- orthorhombic PdPt5Zn2 [Pbam, no. 55]: r²SCAN colour CIELAB (L*) 85, colour CIELAB (a*) -4, colour CIELAB (b*) 5, colour CIELAB (C*) 7
- tetragonal La5Bi4As [I4/mmm, no. 139]: r2SCAN+rVV10 wavelength (dip in reflectance) 620 nm, reflectance (dip in reflectance) 35 %